formula	case	method	remark	reaction barrier measured from the adsorbed reactant [eV]
the reaction HCHO* → CH2* + O* on Ir(111) precovered with 3.1 acac per nm²	1.61 nm² cell, acac: acetylacetonate	optB88-vdW//rev-vdW-DF2	the same calculation in rev-vdW-DF2 missed its lab check on clean surfaces' barriers; the layer rearranges into a higher form than its reference, and a lower one may exist; the layer has a lower arrangement that the search missed; the barrier may be too high, as the path starts above the reactants' lowest state; the search may have missed a lower arrangement of the layer	1.57
the reaction AlH3(N(CH3)3)* → AlH2(N(CH3)3)* + H* on Rh(111) precovered with 6.0 Cl per nm²	1.01 nm² cell	rev-vdW-DF2	this method missed its lab check on clean surfaces' barriers; an adsorbed state may be short-lived; it may split as it lands; the saddle has no imaginary mode on a rigid slab; the saddle is mainly another motion than the bond's breaking	0.04